First-principles data

Calculations on a ZnGa2O4(110)/Cu3NbSe4(110) junction with r²SCAN+rVV10 with HSE06 band edges yield a valence band discontinuity ΔE_v (positive if higher in ZnGa2O4) of -2.76 eV and a conduction band discontinuity ΔE_c (positive if higher in ZnGa2O4) of -0.49 eV.
With r²SCAN+rVV10 with HSE06 band edges, we obtain for a Cu3PSe4(010)/YOF(0001) junction a valence band discontinuity ΔE_v (positive if higher in Cu3PSe4) of 2.04 eV and a conduction band discontinuity ΔE_c (positive if higher in Cu3PSe4) of -3.55 eV.